Simulation summary

Cr(OH)₃ (R3̄) by r²SCAN+U → hole mass (in the ab plane) 8.7 m_e, hole mass (along c) 7.5 m_e
Rb₆OCl₄ (R3̄c) by r²SCAN+rVV10 → mean Bader charge (Rb) 0.82 e, mean Bader charge (O) -1.49 e, mean Bader charge (Cl) -0.86 e